First-principles data

At the r2SCAN meta-GGA level, the (100) surface of In2GaAsSb2 (I-4m2) (8.8 Å film) shows a ⟨dNN⟩ of 2.650 angstrom, a film thickness measured between the outermost atomic centers of 7.283 angstrom and a shortest nearest-neighbor distance of 2.607 angstrom. At the r2SCAN meta-GGA level, TiVRuSn (110) (F4̄3m) (6.7-Å-thick slab) shows a ⟨dNN⟩ of 2.640 angstrom, a film thickness measured between the outermost atomic centers of 4.944 angstrom and a shortest nearest-neighbor distance of 2.516 angstrom. According to HSE06 hybrid DFT, Ca₄PBr₅ (010) (C2/m) (4.2-Å-thick slab) has a ⟨dNN⟩ of 2.794 angstrom, a film thickness measured between the outermost atomic centers of 3.605 angstrom and a shortest nearest-neighbor distance of 2.691 angstrom. According to HSE06 hybrid DFT, SrInAlTe₄ (100) (P4/nbm) (4.1-Å-thick slab) has a ⟨dNN⟩ of 2.775 angstrom, a film thickness measured between the outermost atomic centers of 2.770 angstrom and a shortest nearest-neighbor distance of 2.642 angstrom. At the DFT (PBEsol) level, a thin film exposing the (101̄0) face of TaMoFe₄ (~8 Å thick, outermost Fe replaced by Ru) shows a ⟨dNN⟩ of 2.419 angstrom, a separation of the outermost nuclei along the surface normal of 7.086 angstrom and a nearest-neighbor distance between a substituted site and the rest of the film of 2.424 angstrom. According to r²SCAN+D3(BJ), a nanosheet of ZrSnSe₄ (Cmc2₁) (2 layers thick) has a ⟨dNN⟩ of 2.557 angstrom, a separation of the outermost nuclei along the surface normal of 14.83 angstrom and an avg. interlayer spacing of 7.724 angstrom. At the HSE06 hybrid DFT level, TlAsTe₂ (112̄0) (R3m) (4.2-Å-thick slab) shows a ⟨dNN⟩ of 2.746 angstrom, a film thickness measured between the outermost atomic centers of 2.722 angstrom and a shortest nearest-neighbor distance of 2.584 angstrom. According to DFT (PBEsol), the (110) surface of Ti5RuFe4 (P4/mmm) (6.3 Å film) has a ⟨dNN⟩ of 2.488 angstrom, a film thickness measured between the outermost atomic centers of 4.272 angstrom and a shortest nearest-neighbor distance of 2.406 angstrom. At the HSE06 hybrid DFT level, ordered In₀.₇₅Ga₀.₂₅P (100) (I4̄2m) (14.4-Å-thick slab) shows a ⟨dNN⟩ of 2.449 angstrom, a film thickness measured between the outermost atomic centers of 14.38 angstrom and a shortest nearest-neighbor distance of 2.263 angstrom. At the r2SCAN meta-GGA level, Cu₂GeSeTe₂ (010) (Imm2) (12.3-Å-thick slab) shows a ⟨dNN⟩ of 2.443 angstrom, a film thickness measured between the outermost atomic centers of 10.61 angstrom and a shortest nearest-neighbor distance of 2.329 angstrom. According to r2SCAN meta-GGA, La₃Bi₂Te (010) (Immm) (9.8-Å-thick slab) has a ⟨dNN⟩ of 3.233 angstrom, a film thickness measured between the outermost atomic centers of 6.820 angstrom and a shortest nearest-neighbor distance of 3.160 angstrom. According to r2SCAN meta-GGA, Ba₃SrCa₂ (110) (P4/mmm) (6.6-Å-thick slab) has a ⟨dNN⟩ of 3.950 angstrom, a film thickness measured between the outermost atomic centers of 3.775 angstrom and a shortest nearest-neighbor distance of 3.914 angstrom. According to DFT (PBEsol), ordered In₀.₅Al₀.₅Se (100) (P1̄) (4.9-Å-thick slab) has a ⟨dNN⟩ of 2.584 angstrom, a film thickness measured between the outermost atomic centers of 2.590 angstrom and a shortest nearest-neighbor distance of 2.411 angstrom. At the r2SCAN meta-GGA level, rock-salt zirconium nitride (001) (Fm3̄m) (9.1-Å-thick slab) shows a ⟨dNN⟩ of 2.223 angstrom, a film thickness measured between the outermost atomic centers of 6.951 angstrom and a shortest nearest-neighbor distance of 2.151 angstrom. At the r2SCAN meta-GGA level, KLiPdCl₆ (112̄0) (P312) (6.3-Å-thick slab) shows a ⟨dNN⟩ of 2.382 angstrom, a film thickness measured between the outermost atomic centers of 6.439 angstrom and a shortest nearest-neighbor distance of 2.173 angstrom. At the r2SCAN meta-GGA level, a (010)-oriented surface of SiC (silicon carbide) (Amm2) (12.6-Å-thick slab) shows a ⟨dNN⟩ of 1.781 angstrom, a film thickness measured between the outermost atomic centers of 11.88 angstrom and a shortest nearest-neighbor distance of 1.533 angstrom. According to r2SCAN meta-GGA, the (010) surface of Ag2GeTe3 (Cc) (13.3 Å film) has a ⟨dNN⟩ of 2.634 angstrom, a film thickness measured between the outermost atomic centers of 12.00 angstrom and a shortest nearest-neighbor distance of 2.529 angstrom. At the r2SCAN meta-GGA level, the (10-10) surface of YHg3 (P63/mmc) (11.3 Å film) shows a ⟨dNN⟩ of 3.032 angstrom, a film thickness measured between the outermost atomic centers of 9.521 angstrom and a shortest nearest-neighbor distance of 3.014 angstrom. At the r2SCAN meta-GGA level, AgCuNiSn (010) (Ama2) (8.9-Å-thick slab) shows a ⟨dNN⟩ of 2.559 angstrom, a film thickness measured between the outermost atomic centers of 7.534 angstrom and a shortest nearest-neighbor distance of 2.503 angstrom. According to DFT (PBEsol), V₈Ni (100) (I4/mmm) (13.0-Å-thick slab) has a ⟨dNN⟩ of 2.498 angstrom, a film thickness measured between the outermost atomic centers of 11.45 angstrom and a shortest nearest-neighbor distance of 2.435 angstrom. At the r2SCAN meta-GGA level, La₅YSb₆ (010) (C2/m) (6.8-Å-thick slab) shows a ⟨dNN⟩ of 3.188 angstrom, a film thickness measured between the outermost atomic centers of 4.611 angstrom and a shortest nearest-neighbor distance of 3.157 angstrom. At the r2SCAN meta-GGA level, the (10-10) surface of CrRh2 (P-62m) (18.4 Å film) (remark: doubtful) shows a ⟨dNN⟩ of 2.531 angstrom, a film thickness measured between the outermost atomic centers of 16.88 angstrom and a shortest nearest-neighbor distance of 2.486 angstrom. According to r2SCAN meta-GGA, the (100) surface of Co3B (Pnma) (5.1 Å film) has a ⟨dNN⟩ of 1.999 angstrom, a film thickness measured between the outermost atomic centers of 4.469 angstrom and a shortest nearest-neighbor distance of 1.938 angstrom. According to r2SCAN meta-GGA, Fe₆Ga (0001) (R3̄m) (11.4-Å-thick slab) has a ⟨dNN⟩ of 2.439 angstrom, a film thickness measured between the outermost atomic centers of 10.73 angstrom and a shortest nearest-neighbor distance of 2.409 angstrom. At the DFT (PBEsol) level, a thin film exposing the (112̄0) face of In₃Te₂ (~9 Å thick, outermost In replaced by Ga) shows a ⟨dNN⟩ of 2.941 angstrom, a separation of the outermost nuclei along the surface normal of 6.825 angstrom and a nearest-neighbor distance between a substituted site and the rest of the film of 2.935 angstrom. According to r2SCAN meta-GGA, Sc₅Bi (100) (Cmmm) (8.9-Å-thick slab) has a ⟨dNN⟩ of 3.114 angstrom, a film thickness measured between the outermost atomic centers of 6.776 angstrom and a shortest nearest-neighbor distance of 3.047 angstrom. At the r2SCAN meta-GGA level, Y₃MnAl₃Ge₂ (101̄0) (P6̄2m) (17.9-Å-thick slab) (remark: not the ground state) shows a ⟨dNN⟩ of 2.744 angstrom, a film thickness measured between the outermost atomic centers of 16.88 angstrom and a shortest nearest-neighbor distance of 2.630 angstrom. According to r2SCAN meta-GGA, Ta₁₀W (100) (C2/m) (5.8-Å-thick slab) has a ⟨dNN⟩ of 2.685 angstrom, a film thickness measured between the outermost atomic centers of 5.024 angstrom and a shortest nearest-neighbor distance of 2.605 angstrom. At the r2SCAN meta-GGA level, La₄SnSe₃ (100) (I4/mmm) (9.2-Å-thick slab) shows a ⟨dNN⟩ of 3.038 angstrom, a film thickness measured between the outermost atomic centers of 6.597 angstrom and a shortest nearest-neighbor distance of 2.929 angstrom. At the DFT (PBEsol) level, a thin film exposing the (100) face of SrPdZnSn₂ (≈9-Å-thick layer with the outermost Pd substituted by Pt, indices in the ordered crystal's lattice basis) shows a ⟨dNN⟩ of 2.792 angstrom, a separation of the outermost nuclei along the surface normal of 7.239 angstrom and a nearest-neighbor distance between a substituted site and the rest of the film of 2.616 angstrom. According to HSE06 hybrid DFT, the (100) surface of Sr2ZnNAs (P21/m) (19.5 Å film) has a ⟨dNN⟩ of 2.299 angstrom, a film thickness measured between the outermost atomic centers of 17.38 angstrom and a shortest nearest-neighbor distance of 1.913 angstrom. According to r2SCAN meta-GGA, SrRh₂As₂ (101) (I4/mmm) (11.4-Å-thick slab) has a ⟨dNN⟩ of 2.558 angstrom, a film thickness measured between the outermost atomic centers of 10.54 angstrom and a shortest nearest-neighbor distance of 2.341 angstrom.